First-principles data

Q: What does DFT (r2SCAN) give for Mo5Nb2Ti (I4/mmm)?
A: The atomic volume is 16.2 Å³ per atom.

Task: estimate the DFT-PBEsol result for ordered LaZn2In0.5Ga0.5 (Pmm2).
Answer: atomic volume 20.7 Å³ per atom

Q: What does hybrid DFT (HSE06) give for Cu3AgZn2Si2S8 (P1)?
A: The atomic volume is 18.9 Å³ per atom.

Q: What does DFT (r2SCAN) give for AlGa2Zr (I-4m2)?
A: The atomic volume is 17.3 Å³ per atom.